gas-phase ion-pair formation e⁻ + CF3CHFCF3 → i-C3F7⁺ + H⁻ + e⁻, parent molecule: 1,1,1,2,3,3,3-heptafluoropropane by B2GP-PLYP-D3(BJ)//ωB97X-D3(BJ) (remark: not checked against measurements) → minimum energy thermochemically required for the reaction at 0 K 13.81 eV